DFT results

Calculations on Zn4B6O13 (#217) with r²SCAN yield an electron effective mass of 0.66 electron masses.